With r2SCAN+rVV10, we obtain for C$_{17}$H$_{17}$FO$_2$ in P$\bar{1}$ a C$_{44}$ of 7.0 GPa, a C$_{55}$ of 6.4 GPa, a C$_{66}$ of 6.3 GPa, a C$_{14}$ of 1.5 GPa, a C$_{15}$ of 3.6 GPa and a C$_{16}$ of 0.1 GPa.

With r²SCAN, we obtain for meisserite (Na$_5$UO$_2$(HSO$_4$)(SO$_4$)$_3$·H$_2$O) a C$_{24}$ of 7.8 GPa, a C$_{25}$ of 1.2 GPa, a C$_{26}$ of 5.7 GPa, a C$_{34}$ of 0.0 GPa, a C$_{35}$ of -10.7 GPa and a C$_{36}$ of 2.0 GPa.

Calculations on YHf2P3 in Immm with r²SCAN yield a C$_{44}$ of 53.6 GPa, a C$_{55}$ of 137 GPa and a C$_{66}$ of 57.4 GPa.

Calculations on Na$_2$MoO$_2$F$_4$ in P2$_1$/c with r²SCAN yield a C$_{11}$ of 47.9 GPa, a C$_{12}$ of 23.8 GPa, a C$_{13}$ of 9.3 GPa, a C$_{22}$ of 55.2 GPa, a C$_{23}$ of 11.8 GPa and a C$_{33}$ of 54.6 GPa.

With r2SCAN+rVV10, we obtain for C$_9$H$_9$N$_5$O$_3$ in Cc a C$_{44}$ of 1.3 GPa, a C$_{55}$ of 3.6 GPa, a C$_{66}$ of 6.7 GPa, a C$_{15}$ of -2.4 GPa, a C$_{25}$ of -2.0 GPa and a C$_{35}$ of -3.3 GPa.

With r²SCAN, we obtain for MgIrSn2 in Cmcm a C$_{11}$ of 151 GPa, a C$_{12}$ of 76.1 GPa, a C$_{13}$ of 83.5 GPa, a C$_{22}$ of 182 GPa, a C$_{23}$ of 67.8 GPa and a C$_{33}$ of 181 GPa.

With r²SCAN, we obtain for SrRh2InSn in P4/nmm a C$_{11}$ of 132 GPa, a C$_{12}$ of 63.5 GPa, a C$_{13}$ of 86.0 GPa, a C$_{33}$ of 135 GPa, a C$_{44}$ of 30.4 GPa and a C$_{66}$ of 36.1 GPa.

Calculations on YFe$_3$ in P6$_3$/mmc with r²SCAN yield a C$_{11}$ of 183 GPa, a C$_{12}$ of 76.4 GPa, a C$_{13}$ of 66.8 GPa, a C$_{33}$ of 214 GPa and a C$_{44}$ of 48.8 GPa.

With r²SCAN, we obtain for Ni4AuAl5 in P4/mmm a C$_{11}$ of 230 GPa, a C$_{12}$ of 139 GPa, a C$_{13}$ of 144 GPa, a C$_{33}$ of 207 GPa, a C$_{44}$ of 95.0 GPa and a C$_{66}$ of 112 GPa.

With r²SCAN, we obtain for Pt5P2 in C2/c a C$_{46}$ of 6.8 GPa.

With r²SCAN, we obtain for Ir$_2$GaB$_2$ in I4/mmm (remark: elastically unstable) a C$_{11}$ of 226 GPa, a C$_{12}$ of 297 GPa, a C$_{13}$ of 197 GPa, a C$_{33}$ of 448 GPa, a C$_{44}$ of 115 GPa and a C$_{66}$ of 89.1 GPa.

With r²SCAN, we obtain for La$_3$Ni$_2$In$_3$ in C2/m a C$_{44}$ of 41.9 GPa, a C$_{55}$ of 13.6 GPa, a C$_{66}$ of 36.8 GPa, a C$_{15}$ of 9.0 GPa, a C$_{25}$ of -1.6 GPa and a C$_{35}$ of -8.1 GPa.

Calculations on Y$_2$Ta$_2$GeSi in P4mm with r²SCAN yield a C$_{11}$ of 173 GPa, a C$_{12}$ of 129 GPa, a C$_{13}$ of 57.0 GPa, a C$_{33}$ of 189 GPa, a C$_{44}$ of 72.5 GPa and a C$_{66}$ of 120 GPa.

With r²SCAN, we obtain for Ni$_2$IrSi in Fmmm a C$_{44}$ of 99.8 GPa, a C$_{55}$ of 128 GPa and a C$_{66}$ of 111 GPa.

Calculations on AgCu2TaS4 in P-42m with r²SCAN yield a C$_{11}$ of 86.6 GPa, a C$_{12}$ of 13.9 GPa, a C$_{13}$ of 11.8 GPa, a C$_{33}$ of 68.4 GPa, a C$_{44}$ of 11.4 GPa and a C$_{66}$ of 18.9 GPa.

With r²SCAN, we obtain for KCa(NH2)3 in P21/c a C$_{11}$ of 20.9 GPa, a C$_{12}$ of 8.0 GPa, a C$_{13}$ of 14.8 GPa, a C$_{22}$ of 27.2 GPa, a C$_{23}$ of 13.7 GPa and a C$_{33}$ of 67.7 GPa.

Calculations on ErCd$_3$ in Cmcm with r²SCAN yield a C$_{11}$ of 78.8 GPa, a C$_{12}$ of 54.6 GPa, a C$_{13}$ of 52.0 GPa, a C$_{22}$ of 104 GPa, a C$_{23}$ of 34.3 GPa and a C$_{33}$ of 128 GPa.

With r²SCAN, we obtain for B19 MoIr in Pmma a C$_{44}$ of 157 GPa, a C$_{55}$ of 150 GPa and a C$_{66}$ of 186 GPa.

With r2SCAN+U, we obtain for SrLaNiRuO$_6$ in Pc a C$_{46}$ of 1.8 GPa.

Calculations on Sr$_5$SnS$_6$ in C2/m with r2SCAN+rVV10 yield a C$_{46}$ of 14.5 GPa.

With r²SCAN, we obtain for CoNi$_2$Sn$_4$ in R$\bar{3}$m a C$_{11}$ of 150 GPa, a C$_{12}$ of 66.3 GPa, a C$_{13}$ of 79.1 GPa, a C$_{33}$ of 174 GPa, a C$_{44}$ of 63.3 GPa and a C$_{14}$ of 0.8 GPa.

With r²SCAN, we obtain for Tb3In5S12 in P21/m a C$_{46}$ of -2.8 GPa.

With r²SCAN, we obtain for SrAl$_4$Sb$_2$O$_{12}$ in I4/m a C$_{11}$ of 201 GPa, a C$_{12}$ of 150 GPa, a C$_{13}$ of 88.4 GPa, a C$_{33}$ of 392 GPa, a C$_{44}$ of 98.0 GPa and a C$_{66}$ of 71.6 GPa.

Calculations on Y$_2$Co(SO$_4$)$_2$(TeO$_3$)$_2$ in P$\bar{1}$ with r2SCAN+U yield a C$_{45}$ of -12.9 GPa, a C$_{46}$ of 2.0 GPa and a C$_{56}$ of 0.6 GPa.